Relaxed structures from a DFT study of Mn on Ga's site at the Ga core of the Lomer edge dislocation in GaAs (F-43m)

They can include metastable forms and reference structures, such as a clean host or a free molecule. Learned potentials proposed many of the starting structures, and made any amorphous part.

The defect in the dipole's cell (As280Ga279Mn, net moment 4 μB), relaxed in r2SCAN:
560
Lattice="19.9079 -20.1493 -2.0116 19.9108 20.1493 1.9971 0 0 16.0337" pbc="T T T"
Ga 19.951 -18.003 -0.007
As 22.044 -16.564 -0.008
As 18.074 -16.512 -0.008
Ga 24.432 -12.283 -0.011
Ga 20.439 -12.248 -0.01
Ga 16.546 -12.141 -0.007
Ga 12.631 -11.978 -0.006
As 26.51 -10.882 -0.01
As 18.531 -10.752 -0.01
As 22.453 -10.812 -0.01
As 10.615 -10.674 -0.006
As 14.638 -10.678 -0.008
Ga 8.624 -6.691 0.004
Ga 12.6 -6.683 0
Ga 16.496 -6.564 -0.007
Ga 20.365 -6.474 -0.008
Ga 24.375 -6.467 -0.01
Ga 28.467 -6.376 -0.011
Ga 32.582 -6.376 -0.012
As 10.608 -5.387 0.013
As 6.723 -5.234 0.003
As 14.501 -5.226 -0.002
As 18.352 -5.036 -0.008
As 22.315 -5.026 -0.009
As 26.354 -4.973 -0.01
As 34.694 -4.974 -0.012
As 30.524 -4.853 -0.011
Ga 9.399 -1.224 0.023
Ga 5.552 -0.821 0
Ga 15.675 -0.819 -0.005
Ga 1.541 -0.742 0
Ga 19.688 -0.741 -0.008
Ga 23.725 -0.698 -0.009
Ga 37.324 -0.698 -0.014
Ga 27.818 -0.621 -0.011
Ga 33.234 -0.62 -0.012
Ga 11.829 -1.227 0.06
As 19.554 -19.404 1.997
Ga 18.292 -15.096 1.996
Ga 22.258 -15.14 1.996
As 20.328 -13.671 1.995
As 24.346 -13.735 1.995
As 16.477 -13.519 1.997
Ga 18.53 -9.361 1.996
Ga 22.454 -9.367 1.995
Ga 26.499 -9.392 1.994
Ga 30.524 -9.398 1.993
Ga 10.615 -9.336 2.001
Ga 14.63 -9.338 2
As 8.6 -8.03 2.006
As 12.626 -8.025 2.002
As 16.578 -7.934 1.997
As 20.47 -7.9 1.996
As 24.463 -7.927 1.994
As 28.51 -7.873 1.993
Ga 10.612 -4.037 2.005
Ga 6.84 -3.868 2.004
Ga 14.389 -3.865 2.002
Ga 18.158 -3.625 1.997
Ga 22.127 -3.595 1.996
Ga 26.219 -3.518 1.994
Ga 34.83 -3.519 1.992
Ga 30.525 -3.36 1.993
As 8.787 -2.52 2.007
As 12.438 -2.523 2.029
As 5.12 -2.214 2.003
As 16.109 -2.212 1.998
As 20.046 -2.147 1.997
As 24.056 -2.117 1.995
As 36.992 -2.117 1.991
As 28.222 -2.023 1.994
As 32.828 -2.022 1.992
Ga 8.183 1.914 2.004
Ga 13.054 1.918 2
Ga 4.054 2.1 2.004
Ga 17.178 2.101 1.997
Ga 21.19 2.145 1.996
Ga 25.128 2.204 1.995
Ga 35.924 2.206 1.99
Ga 28.793 2.681 1.993
Ga 32.261 2.681 1.992
As 10.617 3.111 2.001
As 6.241 3.47 2.002
As 14.995 3.475 2
As 19.097 3.585 1.997
As 23.067 3.635 1.996
As 26.77 3.93 1.994
As 34.283 3.933 1.991
As 30.527 4.277 1.993
Ga 8.6 7.721 2.001
Ga 12.633 7.723 2
Ga 16.713 7.872 2
Ga 20.702 7.9 1.996
Ga 24.596 8.005 1.994
Ga 28.511 8.17 1.993
As 10.616 9.247 2.001
As 14.631 9.269 2
As 18.691 9.341 1.999
As 22.61 9.395 1.995
As 26.502 9.468 1.993
Ga 24.639 13.579 1.997
Ga 16.765 13.682 1.999
Ga 20.774 13.674 1.997
As 18.824 15.123 1.997
As 22.787 15.112 1.996
Ga 19.95 -18.002 4.001
As 22.044 -16.564 4
As 18.074 -16.511 4.001
Ga 24.433 -12.284 4.001
Ga 20.441 -12.249 4.001
Ga 16.548 -12.145 4.002
Ga 12.632 -11.981 4.003
As 26.511 -10.882 3.998
As 18.532 -10.754 4.002
As 22.454 -10.812 4
As 10.615 -10.679 4.004
As 14.641 -10.684 4.003
Ga 8.628 -6.684 4.005
Ga 12.598 -6.679 4.003
Ga 16.499 -6.567 4.002
Ga 20.367 -6.476 4
Ga 24.376 -6.467 3.999
Ga 28.467 -6.376 3.998
Ga 32.582 -6.376 3.997
As 10.611 -5.373 4.005
As 6.724 -5.231 4.005
As 14.505 -5.229 4.003
As 18.354 -5.038 4.001
As 22.316 -5.026 4
As 26.355 -4.973 3.998
As 34.694 -4.974 3.996
As 30.524 -4.853 3.997
Ga 9.395 -1.238 4.005
Ga 11.828 -1.233 4.004
Ga 5.552 -0.821 4.007
Ga 15.675 -0.82 4.002
Ga 1.54 -0.742 4.008
Ga 19.689 -0.742 4.001
Ga 23.725 -0.698 4
Ga 37.324 -0.698 3.995
Ga 27.818 -0.62 3.998
Ga 33.233 -0.62 3.996
As 7.748 0.53 4.006
As 13.479 0.533 4.003
As 3.676 0.696 4.008
As 17.552 0.697 4.001
As 21.584 0.745 4
As 25.622 0.817 4
As 35.43 0.819 3.994
As 29.283 1.343 3.998
As 31.77 1.344 3.997
Ga 10.617 4.637 4.004
Ga 6.403 4.914 4.006
Ga 14.833 4.917 4.003
Ga 18.883 5.01 4.001
Ga 22.849 5.051 4
Ga 26.68 5.304 3.998
Ga 34.374 5.306 3.995
Ga 30.527 5.577 3.997
As 8.582 6.217 4.005
As 12.652 6.218 4.004
As 16.796 6.417 4.002
As 20.813 6.476 4.001
As 24.664 6.627 3.997
As 28.516 6.835 3.997
As 32.536 6.837 3.995
Ga 14.642 10.759 4.003
Ga 18.689 10.786 4.002
Ga 22.609 10.786 4
Ga 26.509 10.806 4.001
As 16.678 12.223 4.003
As 24.561 12.211 4.001
As 12.63 12.277 4.004
As 20.672 12.252 4.001
Ga 22.981 16.524 4.001
Ga 19.012 16.554 4.002
As 21.093 18.002 4.001
As 19.555 -19.403 6.006
Ga 18.293 -15.096 6.006
Ga 22.259 -15.141 6.006
As 20.33 -13.672 6.006
As 24.349 -13.739 6.005
As 16.478 -13.52 6.008
Ga 18.531 -9.361 6.007
Ga 22.454 -9.366 6.004
Ga 26.499 -9.392 6.003
Ga 30.524 -9.399 6.001
Ga 10.615 -9.336 6.008
Ga 14.629 -9.338 6.005
As 8.6 -8.03 6.005
As 12.626 -8.025 6.004
As 16.578 -7.935 6.007
As 20.47 -7.899 6.005
As 24.463 -7.927 6.003
As 28.511 -7.873 6.002
Ga 10.612 -4.037 6.004
Ga 6.84 -3.867 6.007
Ga 14.389 -3.865 6.004
Ga 18.158 -3.625 6.005
Ga 22.128 -3.595 6.004
Ga 26.219 -3.518 6.002
Ga 34.83 -3.519 6.001
Ga 30.525 -3.36 6.002
As 8.787 -2.52 6.002
As 12.438 -2.523 5.98
As 5.12 -2.214 6.011
As 16.109 -2.212 6.006
As 20.046 -2.147 6.005
As 24.056 -2.117 6.004
As 36.992 -2.117 5.999
As 28.222 -2.023 6.002
As 32.828 -2.022 6.001
Ga 8.183 1.914 6.008
Ga 13.055 1.918 6.005
Ga 4.054 2.1 6.011
Ga 17.178 2.101 6.005
Ga 21.19 2.146 6.004
Ga 25.128 2.205 6.004
Ga 35.924 2.207 5.999
Ga 28.794 2.681 6.002
Ga 32.26 2.682 6.001
As 10.617 3.111 6.008
As 6.24 3.47 6.01
As 14.995 3.476 6.005
As 19.097 3.586 6.005
As 23.067 3.636 6.005
As 26.77 3.931 6.003
As 34.283 3.933 6
As 30.527 4.278 6.001
Ga 8.6 7.721 6.009
Ga 12.633 7.723 6.007
Ga 16.713 7.872 6.005
Ga 20.701 7.898 6.005
Ga 24.592 8 6.004
Ga 28.51 8.167 6.002
As 10.616 9.247 6.008
As 14.631 9.269 6.007
As 18.69 9.341 6.006
As 22.608 9.392 6.004
As 26.499 9.461 6.003
Ga 24.64 13.581 6.004
Ga 16.765 13.682 6.007
Ga 20.774 13.674 6.006
As 18.824 15.123 6.006
As 22.786 15.112 6.005
Ga 11.829 -1.227 7.949
Ga 19.954 -18.003 8.01
As 22.049 -16.567 8.009
As 18.076 -16.512 8.01
Ga 24.432 -12.283 8.008
Ga 20.439 -12.248 8.01
Ga 16.546 -12.141 8.012
Ga 12.631 -11.978 8.013
As 26.511 -10.882 8.007
As 18.531 -10.752 8.013
As 22.453 -10.812 8.008
As 10.615 -10.674 8.014
As 14.638 -10.678 8.013
Ga 8.624 -6.691 8.007
Ga 12.6 -6.683 8.006
Ga 16.497 -6.564 8.011
Ga 20.365 -6.474 8.009
Ga 24.375 -6.467 8.007
Ga 28.467 -6.376 8.006
Ga 32.582 -6.376 8.005
As 10.609 -5.387 7.996
As 6.723 -5.233 8.008
As 14.501 -5.227 8.008
As 18.352 -5.036 8.01
As 22.316 -5.026 8.008
As 26.355 -4.974 8.007
As 34.694 -4.974 8.005
As 30.524 -4.853 8.006
Ga 9.399 -1.224 7.986
Ga 5.552 -0.821 8.013
Ga 15.676 -0.819 8.009
Ga 1.541 -0.741 8.016
Ga 19.688 -0.741 8.009
Ga 23.725 -0.698 8.008
Ga 37.324 -0.697 8.003
Ga 27.818 -0.62 8.007
Ga 33.234 -0.62 8.005
As 7.746 0.534 8.013
As 13.483 0.533 8.004
As 3.677 0.697 8.016
As 17.552 0.698 8.009
As 21.584 0.745 8.008
As 25.621 0.816 8.008
As 35.43 0.819 8.003
As 29.283 1.343 8.006
As 31.771 1.344 8.005
Ga 10.619 4.638 8.012
Ga 6.407 4.908 8.018
Ga 14.836 4.922 8.007
Ga 18.884 5.009 8.01
Ga 22.85 5.051 8.01
Ga 26.68 5.304 8.007
Ga 34.374 5.306 8.005
Ga 30.527 5.577 8.006
As 8.583 6.217 8.013
As 12.653 6.22 8.01
As 16.8 6.42 8.008
As 20.814 6.476 8.01
As 24.664 6.627 8.009
As 28.517 6.835 8.008
As 32.537 6.836 8.006
Ga 14.642 10.758 8.012
Ga 18.688 10.783 8.011
Ga 22.608 10.786 8.008
Ga 26.509 10.806 8.006
As 16.678 12.222 8.012
As 24.56 12.211 8.006
As 12.63 12.276 8.013
As 20.671 12.25 8.01
Ga 22.981 16.524 8.009
Ga 19.012 16.554 8.011
As 21.093 18.002 8.009
As 12.407 -2.508 9.928
As 19.562 -19.405 10.014
Ga 18.293 -15.095 10.014
Ga 22.26 -15.141 10.013
As 20.33 -13.673 10.013
As 24.349 -13.738 10.012
As 16.477 -13.519 10.015
Ga 18.526 -9.355 10.017
Ga 22.453 -9.365 10.012
Ga 26.499 -9.392 10.011
Ga 30.524 -9.4 10.01
Ga 10.616 -9.331 10.018
Ga 14.626 -9.331 10.016
As 8.605 -8.018 10.02
As 12.624 -8.015 10.018
As 16.573 -7.926 10.019
As 20.468 -7.897 10.014
As 24.462 -7.927 10.011
As 28.51 -7.873 10.01
Ga 10.617 -4.054 9.995
Ga 6.83 -3.871 10.01
Ga 14.369 -3.847 10
Ga 18.15 -3.621 10.013
Ga 22.124 -3.594 10.012
Ga 26.218 -3.518 10.011
Ga 34.831 -3.519 10.009
Ga 30.525 -3.359 10.01
As 8.794 -2.537 9.975
As 5.12 -2.211 10.019
As 16.102 -2.206 10.016
As 20.042 -2.146 10.014
As 24.055 -2.117 10.012
As 36.993 -2.116 10.007
As 28.221 -2.023 10.011
As 32.828 -2.022 10.009
Ga 8.204 1.907 10.019
Ga 13.068 1.91 10.015
Ga 4.062 2.099 10.02
Ga 17.176 2.101 10.013
Ga 21.19 2.145 10.013
Ga 25.129 2.204 10.013
Ga 35.926 2.206 10.007
Ga 28.794 2.68 10.011
Ga 32.261 2.681 10.009
As 10.626 3.113 10.014
As 6.252 3.461 10.022
As 14.995 3.481 10.005
As 19.096 3.585 10.013
As 23.067 3.635 10.014
As 26.77 3.93 10.011
As 34.284 3.932 10.009
As 30.527 4.277 10.01
Ga 8.601 7.721 10.018
Ga 12.634 7.721 10.016
Ga 16.711 7.867 10.016
Ga 20.702 7.899 10.014
Ga 24.595 8.005 10.013
Ga 28.511 8.17 10.012
As 10.617 9.246 10.017
As 14.631 9.268 10.016
As 18.689 9.338 10.015
As 22.609 9.394 10.013
As 26.502 9.468 10.014
Ga 24.639 13.579 10.01
Ga 16.765 13.682 10.016
Ga 20.774 13.674 10.014
As 18.824 15.123 10.015
As 22.786 15.111 10.013
Ga 19.954 -18.003 12.018
As 22.049 -16.567 12.016
As 18.076 -16.512 12.017
Ga 24.432 -12.283 12.015
Ga 20.44 -12.248 12.017
Ga 16.545 -12.141 12.019
Ga 12.631 -11.978 12.02
As 26.511 -10.882 12.015
As 18.531 -10.753 12.018
As 22.453 -10.812 12.016
As 10.615 -10.674 12.021
As 14.638 -10.678 12.019
Ga 8.636 -6.671 12.022
Ga 12.6 -6.669 12.02
Ga 16.482 -6.547 12.019
Ga 20.362 -6.472 12.017
Ga 24.374 -6.466 12.015
Ga 28.466 -6.376 12.014
Ga 32.582 -6.376 12.013
As 10.617 -5.354 12.021
As 6.728 -5.222 12.022
As 14.488 -5.197 12.02
As 18.349 -5.032 12.018
As 22.313 -5.025 12.017
As 26.354 -4.973 12.015
As 34.694 -4.974 12.013
As 30.524 -4.853 12.014
Ga 9.378 -1.347 12.022
Mn 11.976 -1.347 12.021
Ga 5.574 -0.824 12.024
Ga 15.672 -0.805 12.019
Ga 1.55 -0.742 12.025
Ga 19.69 -0.739 12.018
Ga 23.726 -0.698 12.016
Ga 37.328 -0.698 12.012
Ga 27.818 -0.62 12.015
Ga 33.235 -0.62 12.013
As 7.8 0.509 12.023
As 13.499 0.561 12.019
As 3.694 0.693 12.024
As 17.558 0.698 12.018
As 21.586 0.745 12.017
As 25.623 0.816 12.017
As 35.433 0.818 12.011
As 29.284 1.342 12.015
As 31.772 1.344 12.013
Ga 10.618 4.636 12.021
Ga 6.407 4.91 12.023
Ga 14.83 4.91 12.02
Ga 18.883 5.008 12.018
Ga 22.849 5.051 12.018
Ga 26.68 5.304 12.015
Ga 34.374 5.306 12.013
Ga 30.527 5.577 12.014
As 8.583 6.216 12.022
As 12.652 6.217 12.021
As 16.794 6.413 12.019
As 20.813 6.475 12.018
As 24.664 6.627 12.016
As 28.516 6.835 12.015
As 32.537 6.837 12.013
Ga 14.642 10.757 12.02
Ga 18.688 10.783 12.019
Ga 22.611 10.788 12.017
Ga 26.514 10.814 12.018
As 16.679 12.221 12.02
As 24.563 12.215 12.017
As 12.63 12.276 12.021
As 20.671 12.25 12.018
Ga 22.982 16.524 12.018
Ga 19.013 16.554 12.019
As 21.095 18.003 12.018
As 19.555 -19.404 14.022
Ga 18.293 -15.096 14.021
Ga 22.26 -15.141 14.02
As 20.33 -13.673 14.02
As 24.349 -13.739 14.018
As 16.478 -13.519 14.023
Ga 18.526 -9.355 14.02
Ga 22.452 -9.365 14.02
Ga 26.498 -9.392 14.019
Ga 30.524 -9.399 14.018
Ga 10.616 -9.331 14.024
Ga 14.626 -9.331 14.022
As 8.605 -8.018 14.024
As 12.624 -8.015 14.023
As 16.573 -7.926 14.019
As 20.468 -7.897 14.021
As 24.462 -7.927 14.019
As 28.51 -7.873 14.019
Ga 10.616 -4.055 14.048
Ga 6.83 -3.872 14.035
Ga 14.368 -3.846 14.039
Ga 18.149 -3.621 14.022
Ga 22.124 -3.594 14.021
Ga 26.217 -3.518 14.019
Ga 34.831 -3.519 14.017
Ga 30.525 -3.359 14.018
As 5.12 -2.211 14.028
As 16.101 -2.206 14.021
As 20.041 -2.147 14.022
As 24.054 -2.117 14.02
As 36.993 -2.117 14.016
As 28.221 -2.023 14.019
As 32.828 -2.023 14.017
Ga 8.204 1.907 14.027
Ga 13.067 1.91 14.024
Ga 4.062 2.099 14.029
Ga 17.176 2.101 14.023
Ga 21.19 2.145 14.021
Ga 25.129 2.204 14.021
Ga 35.926 2.206 14.015
Ga 28.794 2.68 14.018
Ga 32.261 2.681 14.018
As 10.626 3.114 14.028
As 6.252 3.461 14.024
As 14.995 3.48 14.034
As 19.096 3.584 14.023
As 23.067 3.635 14.022
As 26.771 3.93 14.019
As 34.284 3.932 14.017
As 30.527 4.277 14.018
Ga 8.601 7.721 14.026
Ga 12.634 7.721 14.025
Ga 16.711 7.867 14.023
Ga 20.702 7.899 14.022
Ga 24.595 8.005 14.02
Ga 28.511 8.169 14.019
As 10.617 9.246 14.026
As 14.631 9.268 14.024
As 18.689 9.338 14.023
As 22.61 9.394 14.021
As 26.502 9.467 14.02
Ga 24.645 13.585 14.02
Ga 16.765 13.682 14.024
Ga 20.774 13.674 14.022
As 18.825 15.123 14.023
As 22.787 15.112 14.021
As 8.793 -2.537 14.068
As 12.405 -2.508 14.114
As 7.745 0.534 16.033
As 13.483 0.533 16.035
As 3.677 0.696 16.033
As 17.552 0.697 16.027
As 21.583 0.745 16.025
As 25.621 0.816 16.025
As 35.43 0.818 16.019
As 29.283 1.343 16.023
As 31.771 1.344 16.022
Ga 10.619 4.638 16.031
Ga 6.407 4.908 16.029
Ga 14.836 4.922 16.032
Ga 18.884 5.009 16.027
Ga 22.85 5.051 16.025
Ga 26.68 5.304 16.023
Ga 34.374 5.306 16.021
Ga 30.527 5.577 16.022
As 8.583 6.217 16.031
As 12.653 6.219 16.031
As 16.8 6.42 16.031
As 20.814 6.476 16.026
As 24.665 6.628 16.024
As 28.517 6.835 16.023
As 32.537 6.837 16.021
Ga 14.642 10.758 16.029
Ga 18.688 10.783 16.027
Ga 22.611 10.788 16.024
Ga 26.514 10.814 16.022
As 16.679 12.222 16.028
As 24.563 12.215 16.024
As 12.63 12.276 16.029
As 20.672 12.25 16.026
Ga 22.981 16.524 16.026
Ga 19.013 16.554 16.027
As 21.095 18.003 16.026
